* spinel manganese dioxide (001), 4.0 Å thick film: r2SCAN+rVV10 (remark: not the ground state) electron affinity 5.5 eV [observed: MnO2 (β, P42/mnm): electron affinity 5.29 eV (pyrolytic, high vacuum after heat treatment)]
* Ruddlesden-Popper barium orthostannate, silicon replacing oxygen (next to 1 Sn), 1 out of 20: r²SCAN net spin moment of the cell 2 μB, largest spin moment on one atom 0.752 μB
* 2H-NbS2 (P63/mmc), Ge substituting for Nb, 1 in 8: LDA (remark: doubtful: it includes the strain energy of another functional's geometry) substitution energy 4.4 eV
* Al2 Nb2 Ti1 (P4/mbm), neutral hydrogen in an interstitial position, 30-atom simulation cell: AM05 density of states within about 0.4 eV of the Fermi level 0.694 states/eV per atom
* Ni4 Pd1 (110) (I4/m), 8.0 Å thick film: HSE03 (remark: doubtful: the run may have ended in a false, metastable or unconverged electronic or spin state) density of states within about 0.2 eV of the Fermi level 0.270 states/eV per atom, spin polarisation near the Fermi level -15.89 %, largest spin moment on one atom 1.045 μB
* Ca3 Cd4 (Immm): r²SCAN formation energy -0.3 eV per atom
* IrRh2 (I41/amd): PBEsol+DMFT largest lasting moment of a d shell in the paramagnet 0.106 μB, largest instantaneous moment of a d shell 1.304 μB, mass enhancement of the quasiparticles 1.129
* Cs1 S2 Tb1 (R-3m): TASK net magnetic moment 1.5 μB per atom
* Ba5 Ga1 Mg4 (P4/mmm): GGA-PBEsol volume 37 Å³ per atom
* C2 In1 Sn1 Y4 (11-20) (P-6m2), 8.9 Å thick film: vdW-DF2 (remark: doubtful) density of states within about 0.2 eV of the Fermi level 0.597 states/eV per atom
* Ba5 O8 Sr1 Ti1 (Immm): GGA-PBEsol volume 19 Å³ per atom
* Al1 C1 Ga6 N6 (C2), pair in the close arrangement: SevenNet-0 (machine-learned potential) interaction energy of the pair (negative for attraction) 0.135 eV